Calculated properties

BEEF-vdW gives Gd3In5O12 (Ia-3d) an average volume per atom of 14.6 A^3/atom.
DFT (r2SCAN) predicts that a (001)-oriented PtSc2Si surface (Amm2, #38) has a specific surface energy of 1.17 J/m2.